First-principles data

With r2SCAN0, we obtain for monoclinic AlGaS₂Te (Cc) (remark: doubtful: it includes the strain energy of another functional's geometry) an energy relative to the Pmm2 ordering of 0.179 meV atom⁻¹.